Within PBE+D3(BJ), Cu2WP2Cl2 in Fmm2, #42 (remark: without LO-TO splitting) is found to have a top optical phonon of 450 cm-1.

Within RPBE, BeGeAs2 in R3m, #160 (remark: doubtful; without LO-TO splitting) is found to have a top optical phonon of 754 cm-1.

La2SSe2 in P-6m2, #187 was studied in PET-MAD-S 1.6 (machine-learned potential) (remark: without LO-TO splitting), where its top optical phonon equals 305 cm-1.

PtNi2Cu2Al5 in P3m1, #156 was studied in DFT-LDA (remark: without LO-TO splitting), where its top optical phonon equals 398 cm-1.

Li2TaNbO6 in R-3, #148 was studied in MACE-MPA-0 (machine-learned potential) (remark: without LO-TO splitting), where its top optical phonon equals 883 cm-1.

Within PBE+D3(BJ), SbNbS4 in P2/m (remark: without LO-TO splitting) is found to have a top optical phonon of 333 cm-1.

NiZnSe2 in R-3m, #166 was studied in MACE-MPA-0 (machine-learned potential) (remark: without LO-TO splitting), where its top optical phonon equals 161 cm-1.

Within DFT (PBEsol), Si5CGe4 in R3m, #160 (remark: without LO-TO splitting) is found to have a top optical phonon of 732 cm-1.

Within DFT (PBEsol), Zr2NbC2N in P-3m1 (remark: without LO-TO splitting) is found to have a top optical phonon of 614 cm-1.

HfPt2Se6 in C2/m, #12 was studied in PBE+D3(BJ) (remark: without LO-TO splitting), where its top optical phonon equals 230 cm-1.

Within DFT-LDA, ordered Sb2Se0.5Te2.5 in C2/m, #12 (remark: without LO-TO splitting) is found to have a top optical phonon of 173 cm-1.

Within DFT (PBEsol), HfMoN2 in P-6m2, #187 (remark: without LO-TO splitting) is found to have a top optical phonon of 538 cm-1.

Within DFT (PBEsol), MgHf2O5 in Cmcm (remark: without LO-TO splitting) is found to have a top optical phonon of 741 cm-1.

Ni2PAsS2 in P21, #4 was studied in PET-OMat-S (machine-learned potential) (remark: without LO-TO splitting), where its top optical phonon equals 386 cm-1.

Within PET-OMat-S (machine-learned potential), CoCu in P2/m, #10 (remark: without LO-TO splitting) is found to have a top optical phonon of 266 cm-1.

Within PET-OMat-S (machine-learned potential), Nb2VCN2 in I4/mmm, #139 (remark: without LO-TO splitting) is found to have a top optical phonon of 777 cm-1.

ScVNO in R3m, #160 was studied in DFT (PBEsol) (remark: doubtful; without LO-TO splitting), where its top optical phonon equals 631 cm-1.

Within PET-MAD-S 1.6 (machine-learned potential), TiPdSi2 in P21/m (remark: without LO-TO splitting) is found to have a top optical phonon of 432 cm-1.

Within MACE-MPA-0 (machine-learned potential), Ti2Ni2GeSi in P21/m, #11 (remark: without LO-TO splitting) is found to have a top optical phonon of 380 cm-1.

HfWC in P3m1, #156 was studied in PET-OMat-S (machine-learned potential) (remark: without LO-TO splitting), where its top optical phonon equals 636 cm-1.

W6Mo in R-3, #148 was studied in EAM (force field) (remark: without LO-TO splitting), where its top optical phonon equals 244 cm-1.

ordered MnSi0.5Ge0.5 in P21, #4 was studied in PET-OMat-S (machine-learned potential) (remark: without LO-TO splitting), where its top optical phonon equals 404 cm-1.

Within PET-OMat-S+D3(BJ) (machine-learned potential), HfSn2Se6 in C2/m (remark: without LO-TO splitting) is found to have a top optical phonon of 237 cm-1.

Within DFT (PBEsol), InGaNAs in P3m1, #156 (remark: without LO-TO splitting) is found to have a top optical phonon of 538 cm-1.

Within PET-OMat-S+D3(BJ) (machine-learned potential), ordered SnS0.5Se1.5 in Pc, #7 (remark: without LO-TO splitting) is found to have a top optical phonon of 288 cm-1.

NiCuAl3 in P3m1, #156 was studied in SevenNet-l3i5 (machine-learned potential) (remark: without LO-TO splitting), where its top optical phonon equals 367 cm-1.

Within rev-vdW-DF2, a two-dimensional (2D) nanosheet of BN in Fmm2, #42 (2L) (remark: without LO-TO splitting) is found to have a top optical phonon of 1350 cm-1.

CrPtTe4 in P-3m1 was studied in PET-OMat-S (machine-learned potential) (remark: without LO-TO splitting), where its top optical phonon equals 204 cm-1.

PtNiGeSi in P4mm, #99 was studied in PET-OMat-S (machine-learned potential) (remark: without LO-TO splitting), where its top optical phonon equals 373 cm-1.

InBiPCl in R3m, #160 was studied in PBE+D3(BJ) (remark: without LO-TO splitting), where its top optical phonon equals 252 cm-1.

Hf2ZrCN2 in I4mm, #107 was studied in SevenNet-0 (machine-learned potential) (remark: without LO-TO splitting), where its top optical phonon equals 585 cm-1.

CoCuAl2 in Pmn21, #31 was studied in PET-OMat-S (machine-learned potential) (remark: without LO-TO splitting), where its top optical phonon equals 369 cm-1.